Simulation summary

Task: estimate the r²SCAN result for a Ga atom (bonded to 4 O; 3.91 Å from the defect) at an O vacancy (charge 0; the missing O was bonded to 2 In and 1 Ga; nearest metals In at 1.0 Å, In at 2.2 Å, Ga at 2.9 Å, Ga at 3.4 Å and Zn at 3.7 Å) in melt-quenched amorphous InGaZnO4 (quench rate 270 K/ps) (remark: not checked against measurements; a learned potential made the glass; the structure isn't a minimum in HSE06; with the core hole its sign may differ).
Answer: Ga 1s binding energy shift in the initial-state approximation, relative to the Ga mean in the pristine film 0.35 eV and change in the atom's initial-state Ga 1s binding energy on introducing the defect 0.10 eV